First-principles data

* triclinic ReS₂O₉Cl (No. 2): r2SCAN+rVV10 electron effective mass 20.00 m₀
* orthorhombic BaSrMgSe₃ (No. 62): r2SCAN+rVV10 electron effective mass 0.45 m₀
* monoclinic Rb₂ZnO₂ (No. 14): r2SCAN meta-GGA electron effective mass 0.42 m₀
* monoclinic PbIn₂ThTe₄ (No. 10): r2SCAN+rVV10 electron effective mass 0.98 m₀